r2SCAN+U predicts that the cesium rubidium manganese oxide Cs₂RbMnO₄ in Imm2, no. 44 has a net magnetization of 0.13 T.
r²SCAN gives CaCu5-type Fe₅Y a net magnetization of 1.58 T and a spin polarisation at the Fermi level of -65 %.
r²SCAN predicts that the strontium iridium fluoride SrIrF₆ in C2/m, no. 12 has a net magnetization of 0.11 T.
r²SCAN gives the copper hafnium fluoride CuHf₂F₁₁ in C2/c, no. 15 a net magnetization of 0.13 T.
r2SCAN+U predicts that the thallium plutonium bromide TlPu₂Br₆ in P-31m, no. 162 has a net magnetization of 0.36 T.
r²SCAN gives La3FeGe2 in Pnma a net magnetization of 0.078 T and a spin polarisation at the Fermi level of -80 %.
r²SCAN predicts that VMn₃Ir₁₂ intermetallic in P4/mmm, no. 123 has a net magnetization of 0.15 T and a spin polarisation at the Fermi level of 17 %.
r²SCAN gives Sr₃Ca₅ intermetallic in R-3m, no. 166 a net magnetization of 0.025 T and a spin polarisation at the Fermi level of -15 %.